Crystal & Theory & Remark & Result \\
\hline
Sb on Se's site in free-standing monolayer 2H-MoSe2 & HSE06 & a lower bound, as the guest's own compounds aren't counted; not checked against measurements & formation energy when neutral (Mo-rich, with Sb from solid Sb) 1.02 eV; formation energy when neutral (Se-rich, with Sb from solid Sb) 2.18 eV \\
C-for-S substitution in a freestanding 2H-phase WS$_2$ monolayer & r2SCAN+rVV10 & a lower bound, as the guest's own compounds aren't counted; not checked against measurements & formation energy when neutral (W-rich, with C from graphite) 2.53 eV; formation energy when neutral (S-rich, with C from graphite) 3.81 eV \\